Compound	Symmetry	Functional	net magnetization [Bohr magnetons per atom]
tetragonal K1 La1 Se4	P4/nbm	DFT (r2SCAN)	0.00
tetragonal Cu24 Mo4 Se32 Tc1 Ti3	I-42m	DFT (r2SCAN)	0.05